Q: What does BEEF-vdW (VASP, free layers: 2, layers: 4) give for atomic oxygen on the Au(111) surface?
A: The adsorption energy of oxygen at a coverage of 1/4 ML is -0.068 eV, the work-function change Δφ at 1/4 monolayer is 0.54 eV and the vertical vibrational frequency of oxygen at a coverage of 1/4 monolayer is 343 cm-1.

Q: What does LDA (CP2K, on a learned potential's structure) give for the Ru (10-13) GB decorated with S on the contracted substitutional site?
A: The RA product is 0.5418 fΩ m².

Q: What does PET-MAD (a learned potential, unrelaxed) give for Al for Si in the film (site 7, with 6 Ti and 2 Si as neighbours) at a contact of amorphous Ti0.50Si0.50 on Si, sample 1?
A: The ΔE_seg (bulk reference) is -0.353 eV.

Task: estimate the PET-MAD (a learned potential) result for a Σ3 CSL twist boundary on the (110) plane of Rh.
Answer: grain boundary energy per unit area 1.15 J/m^2 and grain boundary excess volume 0.329 Å